Calculations on monoclinic CeAs$_{5}$ (space group P2$_{1}$/m, no. 11) with DFT (PBEsol) yield a minimum first-shell distance around Ce of 2.898 angstrom and a longest Ce–neighbour distance in the first coordination sphere of 3.240 angstrom.